crystal	space group	system	functional	remark	energy of substitution [eV]
Sr3Ga3Ge2TaO14	P321	Fe_Ge, 1 in 4	HSE06	-	2.34
ordered Mg0.25Cd0.75Se0.75Te0.25	P3m1	Cl_Se (site 3 of 3), 1 in 12	HSE06	doubtful: it includes the strain energy of another functional's geometry	0.91